DFT results

SrIn4 [I4/mmm] | rev-vdW-DF2 (remark: doubtful: it includes the strain energy of another functional's geometry) | formation energy per atom: -0.3 eV/atom
MgHgZn2S4 [R3m, no. 160] | MACE-MPA-0 (machine-learned potential) | formation energy per atom: -0.8 eV/atom
Ag4OSe [P4mm, no. 99] | r²SCAN+D3(BJ) (remark: doubtful: it relaxed to a cell whose proportions differ from the given one's by over 8%) | formation energy per atom: 0.0 eV/atom
Hf2CN4 [P-3m1, no. 164] | DFT (PBEsol) | formation energy per atom: -1.2 eV/atom